Computed values

According to r²SCAN, an H atom (of a hydroxyl; nearest O at 0.989 and 1.73 Å; its O has Ga at 1.92 Å (which has 4 O), Zn at 2.17 Å (4 O), In at 2.19 Å (6 O)) at interstitial H (charge +1; as a hydroxyl; nearest metals Ga at 2.4 Å, Zn at 2.6 Å, Ga at 2.6 Å, In at 2.7 Å and In at 2.7 Å) in amorphous InGaZnO4 (cooled at 270 K/ps) (remark: such values missed their lab check, which had only other elements; a learned potential made the glass) has a ²H C_Q of 0.219 MHz and a η (EFG) of 0.00.
According to optB88-vdW//r2SCAN+rVV10, Mo(C6H6)2 adsorbed on a full inhibitor layer of acetic acid (bound by AcOH + OH* → C2H3O2* + H2O; 3.4 per nm²) on amorphous SiO2 with 4.1 OH per nm² (1.45 nm² cell) (remark: not checked against measurements; a structure isn't fully relaxed; one patch of a glass that a learned potential made; the slab has a lower form) has a molecular adsorption energy (negative if bound) of -0.90 eV.
According to transition-state theory on optB88-vdW//r2SCAN+rVV10, (benzene)(1,3-cyclohexadiene)ruthenium adsorbed on a full inhibitor layer of acetylacetone (enol) (bound by Hacac → C5H7O2* + ½ H2; 2.5 per nm²), less one molecule per cell, on bare ruthenium(0001) (1.57 nm² cell, gas at 10 Pa) (remark: not checked against measurements; with estimated vibrations) has a log10 of the equilibrium site occupancy (fraction of sites) by the intact molecule at 250 °C, neglecting reactions of -5.3.
According to ωB97M-V//r2SCAN+rVV10, the reaction Hf(acnac)* + Hacnac(g) → Hf(acnac)2* + H* (on O) (acnac = 4-iminopent-2-en-2-olate) at a top Hf atom (originally bonded to 5 O) on bare amorphous HfO2 surface (1.19 nm² cell) (remark: not checked against measurements; a state may be metastable; one patch of a glass that a learned potential made) has a ΔE of ligand uptake of -1.11 eV.